First-principles data

[DD-RSH-CAM] zinc-blende cadmium telluride, titanium-for-cadmium substitution (Ti(Cd)): nearest-neighbor Ti-Te distance (charge state 0) = 2.82 Å, off-centre displacement of the Ti atom at charge 0 = 0.05 Å